Calculated properties

Within DFT-r2SCAN, Pca21-phase ZrO2 doped with 3.12% La and 3.12% Y (cation-site basis) and containing 1.56% compensating O vacancies (O-site basis) (stress-free, one Zr30LaYO63 SQS, homogeneous ferroelectric reversal, oxygen shifting across the cation planes via the Pbcm phase) (remark: not checked against measurements) is found to have a ΔEsw (switching barrier) of 134.7 meV per formula unit, a ΔE(reversed − initial), same dopant site occupancy of -3.3 meV per formula unit and a spontaneous polarization Ps (half the switched charge along c) of 66.7 μC/cm2.

The reaction MoCl5 → MoCl4* + Cl* at a full inhibitor layer of butanethiol (bound by BuSH + OH* → C4H9S* + H2O; 3.3 per nm²) on amorphous HfO2 with 6.7 OH per nm² (1.19 nm² cell, gas at 10 Pa) was studied in transition-state theory on optB88-vdW//r²SCAN+rVV10 (remark: not checked against measurements; from a constrained structure, not a true saddle; one patch of a glass that a learned potential made; other bonds change too; the product can fall back, so it assumes a further step that takes 1 s; with estimated vibrations), where its log₁₀ of the net reaction rate per surface site (s⁻¹) at 250 °C, side reactions ignored equals -7.8, its log₁₀ of the net reaction rate per surface site (s⁻¹) at 400 °C, side reactions ignored equals -8.6 and its log₁₀ of the net reaction rate per surface site (s⁻¹) at 550 °C, side reactions ignored equals -9.6.